DFT results

formula & space group & theory & adsorption energy of CH₃ calculated with the RPBE functional [eV] \\
\hline
(100) tetragonal Sr₃Ru₄O₁₂ surface & I4/mmm & RPBE & 0.45 \\
(112̄0) trigonal MgNi₃Ga₂ surface & P3̄m1 & RPBE & 0.98 \\